1. gaseous InBr3(AsH3): PBE0-D3(BJ) In-Br bond distance, center to ligand 2.467 angstrom, In-As bond distance, center to ligand 2.810 angstrom, q(In) of the central atom, IAO 0.68 e, net atomic charge of the central indium atom by Bader partitioning 1.40 e
2. the gas-phase dissociation Hf(OEt)2 → Hf(OEt) + OEt: r2SCAN-D4//ωB97X-D3(BJ) (remark: not checked against measurements; a structure keeps a stray imaginary mode) bond strength (BDE, 0 K) 4.84 eV
3. a-SiO2 with an OH site density of 4.1 sites/nm², reaction O-[C5H15N2Si]* + MoO2Cl2 → O-MoOCl2(O[C5H15N2Si])* at a full inhibitor layer of tris(dimethylamino)(methyl)silane (bound by SiMe(NMe2)3 + H* → SiC5H15N2* + C2H7N; 1.4 per nm²), less one molecule per cell,, 1.45 nm² cell: r2SCAN+rVV10 (remark: one patch of a glass that a learned potential made; the slab has a lower form) net Bader charge of the reacting Si atom at the TS 3.14 e, net Bader charge of the reacting Mo atom at the TS 2.53 e
4. a single Cu adatom on Cu(111) with Co in a quarter of its top layer: r2SCAN+rVV10 (remark: not checked against measurements; the added element's arrangement is assumed) ΔE_hop, easy direction 0.006 eV
5. Cl at the [-111] Σ13 (431) symmetric tilt grain boundary in bcc Mo, one solute atom per 1.01 nm²: r2SCAN meta-GGA (remark: this method missed its lab check) segregation energy at the preferred site with respect to the substitutional position in bulk Mo (negative = exothermic) -1.75 eV
6. oxygen vacancy in 1:1:4 amorphous In-Ga-Zn oxide (In:Ga:Zn cation ratio), 156-atom sample no. 4: HSE06 (relaxed in HSE06) + transition-state theory with r2SCAN prefactors (remark: a learned potential made the glass; not checked against measurements; the highest saddle's energy is only estimated) trap-limited defect diffusivity at 100 °C as log10(D in cm²/s), EF at the CBM, trapping in charge state 0 -21.2, trap-limited defect diffusivity at 200 °C as log10(D in cm²/s), EF at the CBM, trapping in charge state 0 -16.9, trap-limited defect diffusivity at 300 °C as log10(D in cm²/s), EF at the CBM, trapping in charge state 0 -14.1, trap-limited defect diffusivity at 400 °C as log10(D in cm²/s), EF at the CBM, trapping in charge state 0 -12.2
7. gas-phase reaction Al(NEt2)3 + HF → AlF(NEt2)2 + HNEt2: PBE0-D3(BJ) (remark: not checked against measurements) enthalpy of reaction at 298 K -103.0 kJ/mol, entropy of reaction, ΔS_rxn (T = 298 K, P = 1 bar) 47 J/(mol K)
8. cubic diamond (C), lattice vacancy, net spin 0 μB at charge +2 and 1 μB at charge +1: DD-r2SCAN + one-dimensional multiphonon theory with HSE06 coupling (remark: such values missed their lab check badly, and real capture can be far faster) direct nonradiative multiphonon hole capture cross section at T = 300 K, initial charge state +1 3.1e-19 cm²
9. Ge (Fd-3m, No. 227), in tension along [100], other stresses relaxed: r2SCAN meta-GGA lateral strain normal to both the tensile axis and [010] at 15% elongation -2.5 %, lateral strain normal to both the tensile axis and [010] at 17.5% elongation -2.8 %, lateral strain normal to both the tensile axis and [010] at 20% elongation -3.2 %, lateral strain normal to both the tensile axis and [010] at 22.5% elongation -3.5 %, lateral strain normal to both the tensile axis and [010] at 25% elongation -3.9 %, lateral strain normal to both the tensile axis and [010] at 27.5% elongation -4.4 %
10. a-ZrSiO4, reaction Zr-O + H2O → Zr-OH + H-O of one molecule with one Zr-O bond, at one 2.23 Å bond picked as typical, with the attacked Zr bonded to 7 O, and the leaving O to 4 Zr at angles of 97°, 109° and 140° to the bond: r2SCAN+rVV10 (remark: a learned potential made the glass; other bonds change too) ZPE correction to the energy of the unreacted molecule next to the bond (relative to the free gas and bare glass) 0.13 eV
11. 2H-WSe2 (P63/mmc, No. 194), substitutional Rh impurity at the W site: HSE06 hybrid DFT ZPL position for hole capture by a center of charge -1 0.78 eV, lattice relaxation energy for hole capture by the -1 charge state 0.13 eV, avg. phonon energy (h⁺ capture at q = -1) 16 meV, classical hole capture barrier (q = -1) 0.86 eV, peak photon energy emitted if hole capture by the -1 charge state is radiative 0.66 eV, PL FWHM (300 K, hole capture, initial charge -1) 0.19 eV
12. amorphous InGaZnO4 generated with a cooling rate of 3 K/ps, Zn atom (bonded to 4 O; 3.00 Å from the defect) at an O vacancy holding one H (charge -1; as H on metal; the missing O was bonded to 2 Ga and 1 Zn; nearest metals Ga at 1.6 Å, Zn at 1.7 Å, Ga at 2.1 Å, Ga at 3.1 Å and Zn at 3.5 Å): r2SCAN meta-GGA (remark: not checked against measurements; a learned potential made the glass; it may ionize in a larger cell; metals trap two of the electrons, and in HSE06 such forms are almost never as stable as charge +1; without the cell's charged background, about 0.2 eV higher per unit of positive charge; with the core hole its sign may differ) initial-state Zn 1s core-level shift (CLS) from the mean Zn binding energy in the defect-free film -0.21 eV, initial-state Zn 1s core-level binding energy shift relative to the same atom in the defect-free structure -0.05 eV